Calculated properties

Crystal	Case	Method	Remark	Energy relative to the polar Pca21 film [meV per formula unit]
Ba-substituted polar orthorhombic Hf$_{0.5}$Zr$_{0.5}$O$_2$ with Ba on 3.12% of cation sites and 1.56% of the O sites vacant to compensate it	ε$_{xx}$ = ε$_{yy}$ = +1% referred to the polar phase's (001) plane, this phase's own lowest-energy orientation, one SQS realization, Zr$_{16}$Hf$_{15}$BaO$_{63}$	PBEsol	not checked against measurements	-5.2
antipolar orthorhombic (Pbca) Hf0.5Zr0.5O2 with Al on 6.25% of the cation sites and Ta on 6.25% of the cation sites	clamped to the polar phase's (001) plane at -2% biaxial strain, in its own lowest orientation, one quasi-random Hf14Zr14Al2Ta2O64 cell	PBEsol	not checked against measurements	-13.4
antipolar orthorhombic Pbca Hf$_{0.5}$Zr$_{0.5}$O$_2$ with a scandium cation fraction of 12.5% and a compensating oxygen-vacancy concentration of 3.12% of O sites	ε$_{xx}$ = ε$_{yy}$ = +2% referred to the polar phase's (111) plane, this phase's own lowest-energy orientation, one SQS realization, Hf$_{14}$Zr$_{14}$Sc$_4$O$_{62}$	LDA	not checked against measurements; the polar phase is strongly distorted	-6.4
monoclinic P21/c Hf$_{0.5}$Zr$_{0.5}$O$_2$	ε$_{xx}$ = ε$_{yy}$ = -2% referred to the polar phase's (101) plane, this phase's own lowest-energy orientation, one SQS realization, Hf$_{16}$Zr$_{16}$O$_{64}$	PBEsol	not checked against measurements; the monoclinic phase is strongly distorted	21.5
Ce-substituted Pbca ZrO$_2$ (antipolar orthorhombic), Ce/(all cations) = 12.5%	ε$_{xx}$ = ε$_{yy}$ = 0% referred to the polar phase's (111) plane, this phase's own lowest-energy orientation, one SQS realization, Zr$_{28}$Ce$_4$O$_{64}$	r2SCAN+rVV10	not checked against measurements	-3.6
N:Hf$_{0.5}$Zr$_{0.5}$O$_2$ (antipolar Pbca, N on 3.12% of anion sites, compensating V_O on 1.56% of O sites)	ε$_{xx}$ = ε$_{yy}$ = 0% referred to the polar phase's (001) plane, this phase's own lowest-energy orientation, one SQS realization, Hf$_{16}$Zr$_{16}$O$_{61}$N$_2$	r2SCAN+rVV10	not checked against measurements	-11.8